DFT results

1. TiRu2GeO8 [Immm]: PBE mean interatomic distance between germanium and its 6 nearest neighbouring atoms 1.947 Å